Simulation summary

Crystal, Space group, System, Functional, Computed Eg [eV]
MoTiTe4, P4/mmm, -0.75% biaxial strain in the (001) plane, vdW-DF-cx, 0.0